First-principles data

| formula | space group | system | functional | remark | result |
|---|---|---|---|---|---|
| free-standing 1T-PtSe2 ML with NO in place of one Se atom | - | - | HSE06 | such values missed their lab check | transition level above valence band (+1/0) 0.20 eV; transition level below conduction band (+1/0) 1.78 eV; transition level relative to the vacuum level (+1/0) -5.93 eV |
| ZrHfO4 | Pc, #7 | defect pair of Mg replacing Hf and Ti replacing Hf, ordered alloy, lowest-energy configuration for each charge state | HSE06 | its two charges lie on unlike sites or axes; not checked against measurements | transition level above valence band (0/-2) 1.14 eV; pressure coefficient of the transition level's height above the valence band (0/-2) 4 meV/GPa; pressure coefficient of the transition level's depth below the conduction band (0/-2) 7 meV/GPa |
| rhombohedral Bi2Se3 | R-3m, #166 | Zn replacing Bi | r²SCAN+rVV10 with HSE06 band edges + a hydrogenic model with r²SCAN's band mass | spin-orbit coupling matters here, and is left out; this method missed its lab check | transition level above valence band (0/-1) 0.00 eV; transition level below conduction band (0/-1) 0.81 eV |
| GaAl3P4 | P-43m | Na on Ga's site, an ordered alloy | DD-RSH-CAM | not converged with the cell's size | transition level above valence band (+1/0) 0.26 eV; transition level below conduction band (+1/0) 2.20 eV |
| diamond cubic Si | Fd-3m, #227 | Te-vacancy complex, most stable geometry for each charge state | HSE06 | the spin is unsure | transition level above valence band (+1/0) 0.52 eV; pressure coefficient of the transition level's height above the valence band (+1/0) 7 meV/GPa; pressure coefficient of the transition level's depth below the conduction band (+1/0) -25 meV/GPa |
| 4H-SiC | - | defect pair of a C-on-Si antisite defect and a Si monovacancy, hh configuration (hexagonal Si site + hexagonal Si site), total magnetic moment 1 μB for q = +1 and 0 μB for q = 0 | HISS | the same atoms are lower as another defect; may be a broken-symmetry spin state; the spin is unsure; this method missed its lab check | transition level above valence band (+1/0) 0.55 eV; transition level below conduction band (+1/0) 3.13 eV |
| MgZnSe2 | P-4m2 | Bi on Se's site, an ordered alloy | HSE06 | spin-orbit coupling matters here, and is left out; the host's gap may be too narrow; not checked against measurements | transition level above valence band (+3/+1) 0.43 eV; transition level below conduction band (+3/+1) 2.51 eV; transition level above valence band (+1/0) 1.08 eV; transition level below conduction band (+1/0) 1.87 eV; transition level above valence band (0/-1) 1.79 eV; transition level below conduction band (0/-1) 1.16 eV |
| α-Al2O3 | - | Fe in an interstitial position, M_tot = 2 μ_B at q = +4, M_tot = 1 μ_B at q = +3 | HISS | an unsure charge correction; this method missed its lab check | transition level above valence band (+4/+3) 0.40 eV; transition level below conduction band (+4/+3) 9.04 eV |
| Al4Sb3As | P-43m, #215 | P in an interstitial position, alloy with ordered site occupancies | r²SCAN+rVV10 with HSE06 band edges | a lower state may be missing; spin-orbit coupling matters here, and is left out | transition level above valence band (+1/-1) 0.61 eV; transition level below conduction band (+1/-1) 0.81 eV |
| wurtzite AlN | P63mc, #186 | defect pair of Ca replacing Al and Ca replacing Al, most stable geometry for each charge state | DD-r²SCAN | not checked against measurements | transition level above valence band (0/-1) 1.54 eV; pressure coefficient of the transition level's height above the valence band (0/-1) 5 meV/GPa; pressure coefficient of the transition level's depth below the conduction band (0/-1) 39 meV/GPa |
| cubic GaP | - | Re replacing Ga, M_tot = 1 μ_B at q = +1, M_tot = 0 μ_B at q = 0 | r2SCAN | this method missed its lab check | transition level above valence band (+1/0) 0.18 eV; transition level below conduction band (+1/0) 1.67 eV |
| MgZnO2 | Pmc21 | interstitial N, an ordered alloy | DD-RSH-CAM | a lower state may be missing; the host's gap may be too wide; this method missed its lab check | transition level above valence band (+3/+1) 2.02 eV; transition level below conduction band (+3/+1) 3.72 eV; transition level above valence band (+1/0) 3.81 eV; transition level below conduction band (+1/0) 1.93 eV; transition level above valence band (0/-1) 5.14 eV; transition level below conduction band (0/-1) 0.59 eV |